Calculated properties

At the hybrid DFT (HSE06) level, BaCaY4O8 [F-43m] shows a Voigt–Reuss–Hill shear modulus of 42.38 GPa, an isotropic Young's modulus in the Voigt–Reuss–Hill (VRH) scheme of 113.2 GPa, a ΔH_mix relative to BaY₂O₄ (Fd3̄m) and CaY₂O₄ (Fd3̄m) of 10.38 meV atom⁻¹, a Voigt-Reuss-Hill Poisson ratio ν_VRH of 0.336, a longitudinal wave speed cL in a polycrystal of 6.039 km s⁻¹ and a transverse elastic wave velocity in the polycrystal of 3.000 km s⁻¹.
At the PET-OMat-S (machine-learned potential) level, Co4ZnGa3 [P4/mmm] shows a Voigt–Reuss–Hill shear modulus of 78.11 GPa, an isotropic Young's modulus in the Voigt–Reuss–Hill (VRH) scheme of 203.2 GPa, an elastic stiffness coefficient c11 of 231.6 GPa, an elastic stiffness coefficient c12 of 143.4 GPa, an elastic stiffness coefficient c13 of 135.9 GPa and an elastic stiffness coefficient c33 of 235.8 GPa.
According to rev-vdW-DF2, monoclinic ordered Sb₂Te₀.₅Se₂.₅ [#8] has a Voigt–Reuss–Hill shear modulus of 22.72 GPa, an isotropic Young's modulus in the Voigt–Reuss–Hill (VRH) scheme of 56.43 GPa, a Γ-point frequency of the computational cell's topmost phonon branch of 195.3 cm⁻¹, a ΔH_mix relative to Sb₂Te₃ (R3̄m) and Sb₂Se₃ (R3̄m) of -2.547 meV atom⁻¹ and a Voigt-Reuss-Hill Poisson ratio ν_VRH of 0.242.
At the MACE-MPA-0 (machine-learned potential) level, tetragonal Sr₂RuCuO₆ [#87] shows a Voigt–Reuss–Hill shear modulus of 37.57 GPa, an isotropic Young's modulus in the Voigt–Reuss–Hill (VRH) scheme of 101.9 GPa, an elastic stiffness coefficient c11 of 194.3 GPa, an elastic stiffness coefficient c12 of 68.82 GPa, an elastic stiffness coefficient c13 of 104.3 GPa and an elastic stiffness coefficient c33 of 128.2 GPa.